Calculated properties

Formula  Space group  System  Method  Remark  Volume per atom [Å³/atom]
trigonal ZnMnO2  P3m1  ε_[1-100] = +0.8%, uniaxial  MACE-MPA-0 (machine-learned potential)  not the ground state  13.3